Calculated properties

formula  symmetry  method  result
SbSF  Pnma  r2SCAN+rVV10  heat of formation -1.22 eV atom⁻¹
YNi2Ge2 (yttrium nickel germanide)  I4/mmm  DFT-r2SCAN  unscreened plasma frequency 4.93 eV; root-mean-square Fermi velocity 5.00 ×10⁵ m/s; bulk resistivity × electron mean free path 11.2 ×10⁻¹⁶ Ω m²; ħω_p,min 4.46 eV; maximum plasma energy ħω_p 5.76 eV; ρλ along the most favorable axis 9.25 ×10⁻¹⁶ Ω m²